2H-AlN, defect pair of a titanium-on-aluminum substitution and interstitial hydrogen, charge -1, spin 1/2, about Cs symmetry, nucleus: Al with 4 N at 1.83 to 1.91 Å, 3.17 Å from the atom with the most spin, mean of 2 alike
functional: DD-PBE0 on HSE06 geometries
remark: the isotropic part lacks core polarization
²⁷Al isotropic hyperfine coupling constant: 23.7 MHz
²⁷Al dipolar hyperfine coupling b (A∥ = a_iso + 2b): 1.46 MHz